Calculated properties

* LaCuAl6 (space group P4/mmm): r2SCAN zz component of the La electric-field-gradient tensor in its principal axis system 5.59 ×10²¹ V/m², electric field gradient asymmetry η at the lanthanum nucleus 0.00, La quadrupolar coupling constant C_Q (absolute value) 27.9 MHz, highest NQR transition frequency for La 5.97 MHz, zz component of the Cu electric-field-gradient tensor in its principal axis system 1.83 ×10²¹ V/m², electric field gradient asymmetry η at the copper nucleus 0.00
* Sc6Sb3As2Te (space group C2/m): r2SCAN zz component of the As electric-field-gradient tensor in its principal axis system -1.06 ×10²¹ V/m², electric field gradient asymmetry η at the arsenic nucleus 0.44, As quadrupolar coupling constant C_Q (absolute value) 7.98 MHz, highest NQR transition frequency for As 4.11 MHz, zz component of the Te electric-field-gradient tensor in its principal axis system 2.18 ×10²¹ V/m², electric field gradient asymmetry η at the tellurium nucleus 0.69
* RbAg5Se3 (space group P4/nbm): r2SCAN zz component of the Rb electric-field-gradient tensor in its principal axis system -1.08 ×10²¹ V/m², electric field gradient asymmetry η at the rubidium nucleus 0.00, Rb quadrupolar coupling constant C_Q (absolute value) 3.50 MHz, highest NQR transition frequency for Rb 1.75 MHz
* Y12MgCu6 (space group Im-3): r2SCAN zz component of the Y electric-field-gradient tensor in its principal axis system -2.86 ×10²¹ V/m², electric field gradient asymmetry η at the yttrium nucleus 0.66, zz component of the Mg electric-field-gradient tensor in its principal axis system 0.00 ×10²¹ V/m², zz component of the Cu electric-field-gradient tensor in its principal axis system 7.02 ×10²¹ V/m², electric field gradient asymmetry η at the copper nucleus 0.91, Cu quadrupolar coupling constant C_Q (absolute value) 37.3 MHz
* BaLaSe2 (space group P63/mmc): r²SCAN+rVV10 zz component of the Ba electric-field-gradient tensor in its principal axis system -5.88 ×10²¹ V/m², electric field gradient asymmetry η at the barium nucleus 0.00, Ba quadrupolar coupling constant C_Q (absolute value) 33.5 MHz, highest NQR transition frequency for Ba 16.8 MHz, zz component of the La electric-field-gradient tensor in its principal axis system 1.30 ×10²¹ V/m², electric field gradient asymmetry η at the lanthanum nucleus 0.00
* CsZnAlAs2 (space group Cmme): r²SCAN+rVV10 zz component of the As electric-field-gradient tensor in its principal axis system 5.19 ×10²¹ V/m², electric field gradient asymmetry η at the arsenic nucleus 0.22, As quadrupolar coupling constant C_Q (absolute value) 39.0 MHz, highest NQR transition frequency for As 19.7 MHz
* Hg3PaS2Cl6 (space group C2/m): r²SCAN+rVV10 zz component of the S electric-field-gradient tensor in its principal axis system -15.6 ×10²¹ V/m², electric field gradient asymmetry η at the sulfur nucleus 0.32, S quadrupolar coupling constant C_Q (absolute value) 26.2 MHz, highest NQR transition frequency for S 13.3 MHz
* Rh3GaAl2 (space group P4/mmm): r2SCAN zz component of the Ga electric-field-gradient tensor in its principal axis system -0.86 ×10²¹ V/m², electric field gradient asymmetry η at the gallium nucleus 0.00, Ga quadrupolar coupling constant C_Q (absolute value) 3.56 MHz, highest NQR transition frequency for Ga 1.78 MHz, zz component of the Al electric-field-gradient tensor in its principal axis system 0.15 ×10²¹ V/m², electric field gradient asymmetry η at the aluminum nucleus 0.00
* La6Pt3Ag (space group P21/m): r2SCAN zz component of the Ag electric-field-gradient tensor in its principal axis system -4.89 ×10²¹ V/m², electric field gradient asymmetry η at the silver nucleus 0.45
* MgMnCrS4 (space group C2/c): r2SCAN zz component of the Mg electric-field-gradient tensor in its principal axis system 0.28 ×10²¹ V/m², electric field gradient asymmetry η at the magnesium nucleus 0.66, Mg quadrupolar coupling constant C_Q (absolute value) 1.34 MHz, highest NQR transition frequency for Mg 0.375 MHz, zz component of the Mn electric-field-gradient tensor in its principal axis system -1.52 ×10²¹ V/m², electric field gradient asymmetry η at the manganese nucleus 0.32
* CuC6N2H4SCl (space group Ima2): r²SCAN+rVV10 zz component of the Cu electric-field-gradient tensor in its principal axis system -5.08 ×10²¹ V/m², electric field gradient asymmetry η at the copper nucleus 0.75, Cu quadrupolar coupling constant C_Q (absolute value) 27.0 MHz, highest NQR transition frequency for Cu 14.7 MHz, zz component of the N electric-field-gradient tensor in its principal axis system -4.79 ×10²¹ V/m², electric field gradient asymmetry η at the nitrogen nucleus 0.92
* GdNi5 (space group P6/mmm): r2SCAN zz component of the Gd electric-field-gradient tensor in its principal axis system 12.1 ×10²¹ V/m², electric field gradient asymmetry η at the gadolinium nucleus 0.00, Gd quadrupolar coupling constant C_Q (absolute value) 370 MHz, highest NQR transition frequency for Gd 185 MHz